Computed values

Ga₂AlAsSb₂ [P3m1, trigonal] | r²SCAN | mean electron mass: 0.10 m_e
silver lithium antimonide AgLi₂Sb [Fm-3m, cubic] | SCAN | density of states within about 0.2 eV of the Fermi level: 0.283 states/eV per atom | mean Fermi velocity: 6.766 10⁵ m/s
Ho2Mn2O7 [Fd-3m] | PBE+U | energy of formation: -2.91 eV/atom
potassium molybdenum silver carbide KMo₂AgC₂ [P-6m2, hexagonal], +1.5% uniaxial strain parallel to [0001] | SevenNet-l3i5 (machine-learned potential) | energy relative to the unstrained cell: 1.635 meV/atom | uniaxial stress, positive in tension: 2.175 GPa
zinc carbide ZnC₆ [P6/mmm, hexagonal] | GGA-PBEsol | volume: 15.2 Å³/atom
cobalt hafnium oxide CoHfO₃ [R3c, rhombohedral] | MACE-MPA-0 (machine-learned potential) | lowest optical phonon at the zone centre (negative if imaginary): 89.41 cm⁻¹
magnesium zinc oxide Mg₂Zn₃O₅ [R3m, rhombohedral] | MACE-MPA-0 (machine-learned potential) | shear modulus (Hill average): 44.75 GPa | Young's modulus (Hill average): 119.9 GPa | elastic constant C11: 202.3 GPa | elastic constant C12: 93.27 GPa | elastic constant C13: 77.33 GPa | elastic constant C33: 219.6 GPa
yttrium scandium indium nitride YSc₂InN₄ [C2/m, monoclinic] | PBE0 | calculated band gap: 2.69 eV
strontium aluminum iron oxide Sr₂AlFeO₆ [P4/mmm, tetragonal] | GGA-PBEsol | net moment: 0.33 μB/atom
Si₂GeSn [P3m1, trigonal], uniaxially strained by +3% along [11-20], zero transverse strain | LDA | density of states within about 0.2 eV of the Fermi level: 0.072 states/eV per atom | energy relative to the unstrained cell: 7.673 meV/atom | uniaxial stress, positive in tension: 3.546 GPa
o-HfO₂ [Pca2₁, orthorhombic], (001) in-plane biaxial strain of +2% | HSE06@PBE | calculated band gap: 6.27 eV; vs experiment: unstrained HfO2 (phase not stated): band gap 5.6 eV
strontium ruthenium niobium oxide Sr₂RuNbO₆ [I4/m, tetragonal], (001) in-plane biaxial strain of +0.75% | GGA-PBE | net moment: 0.10 μB/atom
VO₂(R), under biaxial strain of +2.4% in the (001) plane, other dimensions fixed | GGA-PBE | net moment: 0.33 μB/atom
sodium neodymium oxide NaNdO₂ [I4₁/amd, tetragonal] | MACE-MPA-0 (machine-learned potential) | energy of formation: -2.79 eV/atom
Al₂PAs [R3m, rhombohedral] | GGA-PBE | energy of formation: -0.56 eV/atom
Ga3Al3NP5 [Cm], +2% uniaxial strain along [010] | MACE-MPA-0+D3(BJ) (machine-learned potential) | volume: 18.7 Å³/atom